Computed values

Crystal & Symmetry & System & Method & Remark & Result \\
\hline
MnP-type tungsten phosphide & - & - & LDA & - & density of states within about 0.2 eV of the Fermi energy 0.410 states/eV per atom \\
HfVCN & P-6m2, No. 187 & lattice fixed to that of HfNbCN & mBEEF & doubtful: the average over energy may be far from the value at the Fermi level itself, and can even change the other way & density of states within about 0.2 eV of the Fermi energy 0.223 states/eV per atom \\
Sc2AgAl & Cmcm, No. 63 & lattice fixed to that of Sc2AgZn & HSE06 & - & density of states within about 0.2 eV of the Fermi energy 0.500 states/eV per atom \\
BaPdGe3 & I4mm & - & WC & - & density of states within about 0.2 eV of the Fermi energy 0.380 states/eV per atom \\
V5RhSi2 & P-4m2, No. 115 & lattice fixed to that of V5RhGa2 & HSE06 & - & density of states within about 0.2 eV of the Fermi energy 0.527 states/eV per atom \\
La2AgMg & Amm2 & on the lattice of Sr2AgMg & r2SCAN & - & density of states within about 0.2 eV of the Fermi energy 1.724 states/eV per atom; Fermi-surface average of v_F 1.789 10⁵ m/s \\
HfRhNiCu & Pmmm, No. 47 & - & WC & - & density of states within about 0.2 eV of the Fermi energy 0.295 states/eV per atom; Fermi-surface average of v_F 2.886 10⁵ m/s \\
W2IrRu & P4/mmm, No. 123 & - & HSEsol & - & density of states within about 0.2 eV of the Fermi energy 0.541 states/eV per atom; Fermi-surface average of v_F 7.431 10⁵ m/s; Hill shear modulus 184.8 GPa; Young's modulus (Voigt–Reuss–Hill average) 476.2 GPa; stiffness matrix element C11 715.6 GPa; stiffness matrix element C12 129.6 GPa \\
CaTiSb2 & R3m, No. 160 & - & r2SCAN+SOC & - & density of states within about 0.2 eV of the Fermi energy 0.392 states/eV per atom \\
InSb3SeTe5 & R3m, No. 160 & - & LDA & - & density of states within about 0.2 eV of the Fermi energy 0.056 states/eV per atom \\
Hf2PdNi3Al2 & P-4m2 & - & r2SCAN+rVV10 & - & density of states within about 0.2 eV of the Fermi energy 0.639 states/eV per atom \\
PtCoO2 delafossite & - & sheared by +3% between the [1-100] and [11-20] axes & HSE06 & - & density of states within about 0.2 eV of the Fermi energy 0.063 states/eV per atom; energy relative to the unstrained structure 1.424 meV per atom; shear stress σ_s 2.222 GPa \\
MgZrIrCu & F-43m, No. 216 & - & HSE06 & - & density of states within about 0.2 eV of the Fermi energy 0.475 states/eV per atom; Fermi-surface average of v_F 5.298 10⁵ m/s; Hill shear modulus 47.21 GPa; Young's modulus (Voigt–Reuss–Hill average) 127.6 GPa; stiffness matrix element C11 179.6 GPa; stiffness matrix element C12 125.5 GPa \\
W3Ti & Fm-3m, No. 225 & - & r2SCAN & doubtful & density of states within about 0.2 eV of the Fermi energy 0.776 states/eV per atom \\
ordered Ta0.5Nb1.5Ni & Amm2, No. 38 & (100) plane strained biaxially by -1.6% & BEEF-vdW & - & density of states within about 0.2 eV of the Fermi energy 0.856 states/eV per atom; energy relative to the unstrained structure 3.645 meV per atom; average in-plane stress (tensile positive) -2.046 GPa \\
NbRh2Cu & Fm-3m, No. 225 & - & LDA & - & density of states within about 0.2 eV of the Fermi energy 0.268 states/eV per atom; Fermi-surface average of v_F 4.661 10⁵ m/s \\
ZrV2CN2 & Imm2, No. 44 & lattice fixed to that of ZrNb2CN2 & HSE06 & - & density of states within about 0.2 eV of the Fermi energy 0.504 states/eV per atom \\
PtCdAg2 & P4mm, No. 99 & - & r2SCAN & - & density of states within about 0.2 eV of the Fermi energy 0.273 states/eV per atom; Fermi-surface average of v_F 10.59 10⁵ m/s; isotropically averaged Drude plasma energy 7.147 eV; ω_p (basal plane) 7.058 eV; bare c-axis plasma frequency ω_p,c 7.323 eV; mean ρ_0 × λ over crystal directions 10.90 10⁻¹⁶ Ω m² \\
Ru3Pt2Ni & P4/mmm, No. 123 & (100) plane strained biaxially by +0.75% & PBEsol & - & density of states within about 0.2 eV of the Fermi energy 1.335 states/eV per atom; energy relative to the unstrained structure 2.517 meV per atom; average in-plane stress (tensile positive) 3.919 GPa \\
Y3InO & Pm-3m, No. 221 & lattice fixed to that of Y3AlO & HSE12s & - & density of states within about 0.2 eV of the Fermi energy 0.437 states/eV per atom \\
Hf4PtZn & Cmmm, No. 65 & - & HSE06 & - & density of states within about 0.2 eV of the Fermi energy 0.483 states/eV per atom \\
In7Sb2 & P-31m, No. 162 & - & r2SCAN & doubtful & density of states within about 0.2 eV of the Fermi energy 0.446 states/eV per atom \\
In2TiH6 & C2/m & - & r2SCAN & - & density of states within about 0.2 eV of the Fermi energy 0.271 states/eV per atom \\
Nb4W3Al & Pmmm, No. 47 & - & r2SCAN & - & density of states within about 0.2 eV of the Fermi energy 0.510 states/eV per atom \\